We ran OFR2 on scheelite-type YVO4 [I41/a] (+2.4% (100) biaxial strain) (remark: doubtful) and found that its m_e* is 2.90 mₑ.

When γ-MgH2 [Pbcn] (+1.6% strain along [010], no Poisson relaxation) is calculated with r2SCAN meta-GGA, the m_e* is 0.53 mₑ.

When C6H4Br2S [P21/c] (pressurized to 1 GPa) is calculated with HSE06+D3 (remark: doubtful), the m_e* is 3.22 mₑ.

When Na2LiRhH6 [P-3m1] is calculated with DFT (PBEsol), the m_e* is 0.56 mₑ.